Computed values

K4BeAs2 (R-3m), holes by HSE06 with spin–orbit coupling (remark: The holes are so heavy that they may hop rather than move in bands, which the calculation assumes) → Seebeck coefficient at 600 K (doping 1e+18 per cm³) 812 μV/K, Seebeck coefficient at 600 K (doping 1e+19 per cm³) 613 μV/K, Seebeck coefficient at 600 K (doping 1e+20 per cm³) 415 μV/K, Seebeck coefficient at 600 K (doping 1e+21 per cm³) 213 μV/K
Pb(OH)Cl (C2/m), electrons by HSE06 with spin–orbit coupling → Seebeck coefficient at 600 K (doping 1e+18 per cm³) -559 μV/K, Seebeck coefficient at 600 K (doping 1e+19 per cm³) -362 μV/K, Seebeck coefficient at 600 K (doping 1e+20 per cm³) -174 μV/K, Seebeck coefficient at 600 K (doping 1e+21 per cm³) -39 μV/K
AsSeI (P21/c), holes by r2SCAN with spin–orbit coupling → Seebeck coefficient at 600 K (doping 1e+18 per cm³) 719 μV/K, Seebeck coefficient at 600 K (doping 1e+19 per cm³) 521 μV/K, Seebeck coefficient at 600 K (doping 1e+20 per cm³) 322 μV/K, Seebeck coefficient at 600 K (doping 1e+21 per cm³) 122 μV/K
laffittite (AgHgAsS₃), electrons by HSE06 with spin–orbit coupling → Seebeck coefficient at 600 K (doping 1e+18 per cm³) -522 μV/K, Seebeck coefficient at 600 K (doping 1e+19 per cm³) -325 μV/K, Seebeck coefficient at 600 K (doping 1e+20 per cm³) -143 μV/K, Seebeck coefficient at 600 K (doping 1e+21 per cm³) -53 μV/K
SrZnSbF (P4/nmm), electrons by r2SCAN with spin–orbit coupling (remark: The undoped crystal's own electrons and holes change the coefficient by 10 μV/K or more up to 10¹⁹ per cm³ at 300 K, up to 10¹⁹ at 600 K and up to 10²⁰ at 900 K, and the second set's often at heavier doping and lower temperature too. Those values hang on the gap, and on giving electrons and holes the same relaxation time. r2SCAN usually makes a gap too narrow. HSE06 gives these bands a gap of 0.35 eV) → Seebeck coefficient at 600 K (doping 1e+18 per cm³) -35 μV/K, Seebeck coefficient at 600 K (doping 1e+19 per cm³) -50 μV/K, Seebeck coefficient at 600 K (doping 1e+20 per cm³) -69 μV/K
MgCuP (Pnma), holes by HSE06 with spin–orbit coupling → Seebeck coefficient at 600 K (doping 1e+18 per cm³) 417 μV/K, Seebeck coefficient at 600 K (doping 1e+19 per cm³) 366 μV/K, Seebeck coefficient at 600 K (doping 1e+20 per cm³) 183 μV/K, Seebeck coefficient at 600 K (doping 1e+21 per cm³) 56 μV/K
SiO₂ (P2₁/c), electrons by r2SCAN with spin–orbit coupling → Seebeck coefficient at 600 K (doping 1e+18 per cm³) -503 μV/K, Seebeck coefficient at 600 K (doping 1e+19 per cm³) -307 μV/K, Seebeck coefficient at 600 K (doping 1e+20 per cm³) -131 μV/K
Pb₃SnTe₄ (Pm3̄m), electrons by r2SCAN with spin–orbit coupling (remark: The undoped crystal's own electrons and holes change the coefficient by 10 μV/K or more up to 10¹⁹ per cm³ at 300 K, up to 10¹⁹ at 600 K and up to 10²⁰ at 900 K, and the second set's often at heavier doping and lower temperature too. Those values hang on the overlap, and on giving electrons and holes the same relaxation time. r2SCAN can close a real gap. HSE06 gives these bands no gap) → Seebeck coefficient at 600 K (doping 1e+18 per cm³) -35 μV/K, Seebeck coefficient at 600 K (doping 1e+19 per cm³) -69 μV/K, Seebeck coefficient at 600 K (doping 1e+20 per cm³) -98 μV/K
Al₄SiO₈ (C2/m), electrons by r2SCAN with spin–orbit coupling → Seebeck coefficient at 600 K (doping 1e+18 per cm³) -471 μV/K, Seebeck coefficient at 600 K (doping 1e+19 per cm³) -276 μV/K, Seebeck coefficient at 600 K (doping 1e+20 per cm³) -108 μV/K
BaNb₂O₆ (C222₁), electrons by r2SCAN with spin–orbit coupling → Seebeck coefficient at 600 K (doping 1e+18 per cm³) -746 μV/K, Seebeck coefficient at 600 K (doping 1e+19 per cm³) -548 μV/K, Seebeck coefficient at 600 K (doping 1e+20 per cm³) -349 μV/K, Seebeck coefficient at 600 K (doping 1e+21 per cm³) -149 μV/K
Al(OH)₂Br·2H₂O (C2/c), electrons by HSE06 with spin–orbit coupling → Seebeck coefficient at 600 K (doping 1e+18 per cm³) -478 μV/K, Seebeck coefficient at 600 K (doping 1e+19 per cm³) -283 μV/K, Seebeck coefficient at 600 K (doping 1e+20 per cm³) -113 μV/K
SrCa(O2)2 (C2), electrons by HSE06 with spin–orbit coupling → Seebeck coefficient at 600 K (doping 1e+18 per cm³) -700 μV/K, Seebeck coefficient at 600 K (doping 1e+19 per cm³) -502 μV/K, Seebeck coefficient at 600 K (doping 1e+20 per cm³) -306 μV/K, Seebeck coefficient at 600 K (doping 1e+21 per cm³) -126 μV/K
Rh₂(SO₄)₃ (R3̄), electrons by HSE06 with spin–orbit coupling (remark: The electrons are so heavy that they may hop rather than move in bands, which the calculation assumes) → Seebeck coefficient at 600 K (doping 1e+18 per cm³) -790 μV/K, Seebeck coefficient at 600 K (doping 1e+19 per cm³) -591 μV/K, Seebeck coefficient at 600 K (doping 1e+20 per cm³) -393 μV/K, Seebeck coefficient at 600 K (doping 1e+21 per cm³) -193 μV/K
ordered Mg₀.₅Zn₀.₅Se (Pna2₁), electrons by r2SCAN with spin–orbit coupling → Seebeck coefficient at 600 K (doping 1e+18 per cm³) -367 μV/K, Seebeck coefficient at 600 K (doping 1e+19 per cm³) -181 μV/K, Seebeck coefficient at 600 K (doping 1e+20 per cm³) -56 μV/K
Cs2KBiF6 (Fm-3m), electrons by HSE06 with spin–orbit coupling (remark: The electrons are so heavy that they may hop rather than move in bands, which the calculation assumes) → Seebeck coefficient at 600 K (doping 1e+18 per cm³) -776 μV/K, Seebeck coefficient at 600 K (doping 1e+19 per cm³) -577 μV/K, Seebeck coefficient at 600 K (doping 1e+20 per cm³) -378 μV/K, Seebeck coefficient at 600 K (doping 1e+21 per cm³) -174 μV/K
Cu₄In₃AlSe₈ (P1), electrons by HSE06 with spin–orbit coupling → Seebeck coefficient at 600 K (doping 1e+18 per cm³) -306 μV/K, Seebeck coefficient at 600 K (doping 1e+19 per cm³) -134 μV/K, Seebeck coefficient at 600 K (doping 1e+20 per cm³) -44 μV/K